r2SCAN run on ordered ZnS₀.₅Se₀.₅ (space group I4̄2m, No. 121) (remark: doubtful: it includes the strain energy of another functional's geometry) finished: energy difference ΔE with respect to the P4̄m2 arrangement having 33% dissimilar-atom pairs = -0.557 meV/atom
PBE0 run on ordered InSb₀.₅As₀.₅ (space group I2₁2₁2₁, No. 24) (remark: doubtful: it includes the strain energy of another functional's geometry) finished: energy difference ΔE with respect to the P4̄m2 arrangement having 33% dissimilar-atom pairs = -7.316 meV/atom